First-principles data

Task: estimate the BLYP result for Zr3TiSb2As2 [P-3m1] (P3m1 atomic arrangement with 5% mixed pairs) (remark: doubtful: it includes the strain energy of another functional's geometry).
Answer: relative energy vs. the P3m1 ordering with 20% heteroatomic pairs 2.225 meV/atom

Q: What does SG4 give for Ta2GaC MAX phase [P63/mmc] (at 8 GPa)?
A: The volume per atom is 13.5 A^3/atom.

Task: estimate the DFT (PBEsol) result for Ba2MnSO6 [P4/mmm] (remark: not the ground state).
Answer: volume per atom 12.0 A^3/atom

Q: What does PET-MAD-S 1.6 (machine-learned potential) give for Y4BiTe3 [Fmmm]?
A: The volume per atom is 29.8 A^3/atom.